Calculated properties

w-aluminum nitride, Mn_Al, charge +1, spin 3/2, about Cs symmetry, nucleus: Al with 4 N at 1.87 to 1.94 Å, 3.11 Å from the atom with the most spin, mean of 2 alike
functional: r²SCAN on HSE06 geometries
²⁷Al nuclear quadrupole coupling constant (NQCC): 4.33 MHz
spin density integrated over the atom's Voronoi cell: 0.009 electrons